Task: estimate the r2SCAN with independent particles and HSE06's gap result for orthorhombic Ba₅Hf₃Sb₂O₁₅ (space group Cmcm).
Answer: linear absorption coefficient at a wavelength of 589 nm 0.00 per μm

Task: estimate the an independent-particle absorption spectrum (r2SCAN, shifted to HSE06's gap) result for thorianite (ThO₂).
Answer: linear absorption coefficient at a wavelength of 589 nm 0.00 per μm, Δn at 589 nm 0.000 and calculated optical absorption edge minus bandgap 0.23 eV

Q: What does an independent-particle absorption spectrum (r2SCAN, shifted to HSE06's gap) give for rhombohedral Na₃TlF₆ (space group R3) (gap: HSE06, wavelength: 589, thickness: 500) (remark: on HSE06's gap)?
A: The linear absorption coefficient at a wavelength of 589 nm is 0.00 per μm, the maximum theoretical power conversion efficiency (PCE) of a solar absorber layer 500 nm thick is 0.0 %, the optical constant n at 589 nm is 1.46, the Δn at 589 nm is 0.007 and the Abbe number Vd is 48.1.

Task: estimate the an independent-particle absorption spectrum (r2SCAN, shifted to HSE06's gap) result for triclinic CaCd(SeCN)₄ (space group P1̄) (gap: HSE06, wavelength: 589, thickness: 500) (remark: on HSE06's gap).
Answer: linear absorption coefficient at a wavelength of 589 nm 0.00 per μm, maximum theoretical power conversion efficiency (PCE) of a solar absorber layer 500 nm thick 0.0 %, optical constant n at 589 nm 2.00, Δn at 589 nm 0.600 and Abbe number Vd 19.2

Q: What does an independent-particle absorption spectrum (r2SCAN+rVV10, shifted to HSE06's gap) give for rhombohedral RbLiPb₂Te₃ (space group R3m) (gap: HSE06, wavelength: 589, thickness: 500) (remark: on HSE06's gap)?
A: The linear absorption coefficient at a wavelength of 589 nm is 6.32 per μm, the maximum theoretical power conversion efficiency (PCE) of a solar absorber layer 500 nm thick is 21.8 %, the optical constant n at 589 nm is 4.02 and the Δn at 589 nm is 0.403.